Calculated properties

When the reaction Sc(MeCp)3(g) + SiH3N(CH3)2(g) → ScSi(s) + 3 cyclo[C(CH2)CHCHCHCH](g) + CH3NCH2(g) + 7/2 H2(g) is calculated with optB88-vdW//rev-vdW-DF2 (remark: this method missed its lab check, putting depositions too far uphill), the electronic energy change of the reaction, ΔE is 6.96 eV, the reaction Gibbs energy at 200 °C with all gaseous species at partial pressures of 1 bar is 2.65 eV, the reaction Gibbs energy at 300 °C with all gaseous species at partial pressures of 1 bar is 1.91 eV and the reaction Gibbs energy at 400 °C with all gaseous species at partial pressures of 1 bar is 1.16 eV.
We ran HSE06 on r2SCAN geometries on Cu on Si's site at the C core of the basal 90° Shockley partial in SiC (P63mc) (4H polytype, Burgers vector 1/3⟨1-100⟩, line along ⟨11-20⟩, glide plane (0001), core structure: glide set, with the single-period reconstruction, one defect per 12.3 Å of line) (remark: not checked against measurements) and found that its bulk defect level (0/-1) above E_v is 1.23 eV, its bulk defect level (-1/-2) above E_v is 1.87 eV and its bulk defect level (-2/-3) above E_v is 2.77 eV.